Computed values

crystal; symmetry; system; theory; remark; result
Fe3CuSb4Te4; Pm; -; HISS; not the ground state; largest spin moment on one atom 2.897 μB
FeCoNi2; Pm; -; DFT (PBEsol); doubtful: it relaxed to a cell whose proportions differ from the given one's by over 8%; "density of states within about 0.4 eV of the Fermi level 1.099 states/eV per atom; spin polarisation near the Fermi level -50.55 %; largest spin moment on one atom 2.614 μB"
Sn2GeSSe5; Cm; -; DFT-LDA; -; volume 23.2 Å³ per atom
L12 trinickel silicide; -; (311)-oriented surface, 4.2 Å film; hybrid DFT (HSE06); doubtful: it includes the strain energy of another functional's geometry; surface energy 2.23 J/m²
YGa4Al; Pmma; Cd substituting for Al, 1 in 4; DFT (r2SCAN); -; "lattice constant c 8.873 Å; mean distance from the doped site to its 12 nearest neighbours 2.998 Å; change in volume per atom 1.574 %"
Ca5Zn4Ga; P4/mmm; (101)-oriented surface, 10.6 Å film; DFT (r2SCAN); -; density of states within about 0.2 eV of the Fermi level 0.510 states/eV per atom
Bi3InS6; Cmc2_1; substitutional F on the S site (site 1 of 4), 1 in 24; DFT (r2SCAN); -; "lattice constant a 11.06 Å; lattice constant b 13.84 Å; lattice constant c 6.700 Å; mean distance from the doped site to its nearest neighbour 2.041 Å; change in volume per atom 0.039 %"
ScInTe3; Cmc2_1; free-standing 2D crystal, 2 layers; rVV10; -; cleavage energy 0.35 J/m²